Simulation summary

| compound | symmetry | system | method | remark | result |
|---|---|---|---|---|---|
| gas-phase bond fission of NiCl2(OH2) yielding NiCl(OH2) + Cl | - | - | ωB97M-V//ωB97X-D3(BJ) | not checked against measurements | bond dissociation energy at 0 K 3.37 eV |
| N_S in the top S plane paired with the nearest-site N_S in the bottom plane of free-standing ML 2H-MoS2 | - | - | rev-vdW-DF2 | such values missed their lab check | transition level above valence band (0/-1) 1.42 eV; transition level below conduction band (0/-1) 0.31 eV; transition level relative to the vacuum level (0/-1) -4.74 eV; transition level above valence band (-1/-2) 1.80 eV; transition level below conduction band (-1/-2) -0.07 eV; transition level relative to the vacuum level (-1/-2) -4.36 eV |
| bare GaAs (110) substrate | - | surface As atom (bonded to H and 3 Ga; 0.4 Å below the adsorbate-free surface's top heavy atom) beside reacted HCl (split into Cl (on Ga) and H (on As)), coverage 0.74 per nm² | HSE06 ΔSCF on r2SCAN+rVV10 geometries | its lab check passed, but had no case like this; other products may be lower | core-level As 3d5/2 binding-energy shift (relative to the substrate's own line) 0.83 eV |
| Ga vacancy containing extra H near the interface of amorphous SiO2 on amorphous InGaZnO4 | - | 2.6 Å into the amorphous InGaZnO4 from interface 1 | HSE06 | one site in one model | net spin moment (charge state -1) 1 μB; length of the H atom's shortest bond, to O (charge state -1) 1.026 Å; intrinsic atomic orbital (IAO) charge of the H atom (charge state -1) 0.36 e; largest Hirshfeld spin of one atom, on O (charge state -1) 0.69 μB |
| gaseous InH3(OMe2) | - | name: (dimethyl ether)trihydridoindium | CCSD(T)//ωB97X-D3(BJ) | not checked against measurements | vertical ionization energy 9.72 eV; adiabatic electron affinity (the anion is in loosely held pieces) 0.15 eV; anion vertical detachment energy (the anion is in loosely held pieces) 1.35 eV |
| reaction AsOF3(g) + e⁻ → AsOF2⁺(g) + F⁻(g) + e⁻ | - | - | r2SCAN-D4//ωB97X-D3(BJ) | not checked against measurements | thermochemical threshold energy at 0 K 11.95 eV |
| α-quartz SiO2 | P3221 | interstitial N, charge 0, spin 1/2, about C1 symmetry, nucleus: Si with 4 O at 1.61 to 1.62 Å, 2.74 Å from the atom with the most spin | HSE06 | the isotropic part lacks core polarization | principal ²⁹Si hyperfine value (smallest in size) -0.36 MHz; principal ²⁹Si hyperfine value (middle in size) 1.24 MHz; principal ²⁹Si hyperfine value (largest in size) 1.27 MHz |
| rutile-phase TiO2 with 4 substitutional Zr on the Ti sublattice per 8-formula-unit supercell | - | one quasi-random cell, stress-free, space group Cm | HSE06 on r2SCAN+rVV10 geometries | not checked against measurements; its symmetry isn't settled | calculated band gap 3.9 eV |
| gas-phase reaction W(CO)5(PH3) → W(CO)4(PH3) + CO | - | - | r2SCAN-D4//PBE0-D3(BJ) | this method missed its lab check | bond dissociation enthalpy at 298 K 203.3 kJ/mol |
| cubic diamond (C) | - | point defect Br(C) | DD-RSH-CAM | - | transition level above valence band (0/-1) 4.33 eV; transition level below conduction band (0/-1) 1.23 eV |
| bare Ru(0001) | - | surface Ru atom (bonded to 9 Ru, and to S of the adsorbate; 0.1 Å above the adsorbate-free surface's top heavy atom) beside intact adsorbed SO2, coverage 0.99 per nm² | r2SCAN on r2SCAN+rVV10 geometries | - | Bader charge of Ru (ground state) -0.01 e; Bader charge of Ru (with the core hole, counting its charge) -0.30 e |
| Pca2₁ Hf0.5Zr0.5O2 with Lu on 12.5% and Ta on 12.5% of the cation sites | - | stress-free, one quasi-random Hf12Zr12Lu4Ta4O64 cell, uniform polarization reversal with the polar and spacer layers swapping roles | r2SCAN+rVV10 | not checked against measurements | energy of the reversed state relative to the start, with the dopants left in place -6.0 meV per formula unit; spontaneous polarization (half the charge switched along c) 53.6 μC/cm² |
| Si-Br acid hydrolysis of SiH2(SiH3)-Br with H3O⁺ (halogen-etched Si cluster model, aqueous) | - | 3 further explicit waters, etchant at 1 mol/L, associative path | B3LYP-D4/C-PCM | this method missed its lab check; rough, as its top isn't a saddle; probably too high, as the hydronium must stay beside the bond | Gibbs energy rise at 25 °C (between the two points that set ωB97M-V's barrier) 58.4 kJ/mol |
| the gas-phase abstraction Pt(CH3)2(cod) + H → Pt(cyclo[CH2CH2CHCHCH2CHCHCH])(CH3)2 + H2 | - | cod: 1,5-cyclooctadiene | PBE0-D3(BJ)//ωB97X-D3(BJ) | the same calculation in ωB97M-V missed its lab check on transition metals' reaction enthalpies | reaction enthalpy at 298 K -56.9 kJ/mol |
| Hf2Si | I4/mcm | point defect Cl(Si) | r²SCAN | not checked against measurements | formation energy relative to that of Cl's most stable site (extreme Hf-rich limit, where a native defect costs no energy) 0.00 eV; formation energy relative to that of Cl's most stable site (extreme Si-rich limit, where a native defect costs no energy) 1.02 eV; formation energy relative to that of Cl's most stable site (chemical potentials midway between their two extremes) 0.00 eV |
| Zr(NMe2)4 adsorbed on hydroxylated bixbyite Y2O3(111), with 3.1 bridging OH per nm² | - | coverage 0.52 per nm², intact | r2SCAN+rVV10 | not checked against measurements | adsorption energy (negative if bound) -2.59 eV |
| ZnSe | F-43m | (111) ISF, under 2% compressive biaxial strain in the plane | r²SCAN | - | expansion normal to the fault 0.018 Å; step in an electron's potential energy across the fault (going towards the cation face) -0.001 eV |
| the reaction Ni(iPr-dad)2* → Ni(CH3CH(CH3)NCHCHNC(CH3)CH3)(iPr-dad)* + H* on Al/Ni-terminated NiAl(110) precovered with 12.2 Al per nm² | - | 1.64 nm² cell, iPr-dad: 1,4-diisopropyl-1,4-diazabutadiene | RPBE//rev-vdW-DF2 | the reactant is unbound in this method, so this means little | activation barrier from the adsorbed reactant 0.88 eV |
| Ga-substituted wurtzite Al0.75Sc0.25N (8.33% cation-site substitution) | - | (0001) film at -2% biaxial strain, one quasi-random Al32Sc12Ga4N48 cell, uniform polarization reversal through the layered hexagonal structure | LDA | - | spontaneous polarization (half the charge switched along c) 130.8 μC/cm² |
| wurtzite GaN with Mg on 16.7% of the cation sites and Zr on 16.7% of the cation sites | - | stress-free, one quasi-random Ga32Mg8Zr8N48 cell | r²SCAN | not checked against measurements | lattice constant a 3.293 Å; lattice constant c 5.225 Å |
| amorphous InGaZnO4 of low density (5.53 g/cm³) | - | In atom (bonded to 6 O at 2.09 to 2.41 Å), defect-free, quenched sample 4 | r2SCAN with semicore states | such values missed their lab check, which had only other elements; a learned potential made the glass | quadrupole coupling C_Q of ¹¹⁵In -161 MHz |
| SiO2 on Si(001) (model 3) | - | Si atom (bonded to 1 H at 1.48 Å, 1 O at 1.75 Å and 2 Si at 2.29 to 2.33 Å; bonded to the added H; 1.8 Å into the Si from the interface) at a regular Si-Si bond with added H (charge +1; 1.1 Å into the Si from the interface) in a stack | PBEsol ΔSCF on HSE06 geometries | atoms' shifts narrowly missed their lab check; one small model of the interface; the named bond stays whole, and another breaks; the frozen core made Si's shifts 12% too large in test molecules | core-level Si 2p binding-energy shift (relative to the same atom without the defect) 0.70 eV; initial-state part of the Si 2p shift (relative to the same atom without the defect) 0.65 eV; final-state (screening) part of the Si 2p shift (relative to the same atom without the defect) 0.05 eV |
| surface reaction cyclo[CH2CH2CH2CH2CH2](ads) → cyclo[CH2CH2CH2CH2CH](ads) + H(ads) on Ir(211) | - | - | r2SCAN+rVV10//rev-vdW-DF2 | not checked against measurements | reaction energy (each species adsorbed separately) -1.02 eV |
| Si3H8(ads) on the mixed Ni–Si termination of NiSi(010) (unit cell edges b < a < c) | - | - | optB88-vdW//rev-vdW-DF2 | the same calculation in rev-vdW-DF2 missed its lab check on binding energies; an adsorbate has partly split; some starts fell apart, so it may be short-lived | harmonic free energy of adsorption at 10 Pa (200 °C) -0.12 eV; harmonic free energy of adsorption at 10 Pa (300 °C) 0.17 eV; harmonic free energy of adsorption at 10 Pa (400 °C) 0.46 eV |